Computed values

At the r2SCAN meta-GGA level, H interstitial near the nitrided SiO2/4H-SiC interface on the polar faces (0.2 Å into the amorphous SiO2 from interface 2, the C face, (000-1), of 4H-SiC against nitrided SiO2, bonded to 1 N at charge +1, bonded to 1 C at charge -1) (remark: one site in one model; shallow levels aren't counted; includes a wider rearrangement of the stack; its rebonding leaves an atom further out short of a bond) shows a trap charge state in equilibrium with E_F at E_v of 4H-SiC of 1 e and a q at E_F = E_CBM (4H-SiC) of -1 e.